Simulation summary

crystal	symmetry	theory	remark	bulk over shear modulus	longitudinal sound speed [km/s]	transverse sound speed [km/s]	mean sound speed [km/s]	Debye temperature [K]	minimum lattice thermal conductivity [W/(m K)]
La1 Pt2 Sc1 Sn2	#164	DFT (r2SCAN)	metallic, and in good metals electrons carry most of the heat	2.45	4.04	2.08	2.33	245	0.57